1. bixbyite diindium trioxide, interstitial fluorine (F$_{\mathrm{i}}$), charge 0, spin 1/2, about C1 symmetry, nucleus: In with 5 O at 2.11 to 2.21 Å and 1 F at 2.12 Å, 3.16 Å from the atom with the most spin: hybrid DFT (HSE06) (remark: the isotropic part lacks core polarization) principal ¹¹⁵In hyperfine value (smallest in size) -11.6 MHz, principal ¹¹⁵In hyperfine value (middle in size) -12.0 MHz, principal ¹¹⁵In hyperfine value (largest in size) -12.5 MHz